Pt10Mo5Ta (space group Immm)
functional: r2SCAN+rVV10+SOC
remark: doubtful: it includes the strain energy of another functional's geometry
energy of mixing from Mo3Pt5 and Ta3Pt5 in the Cmmm structure: 27.03 meV/atom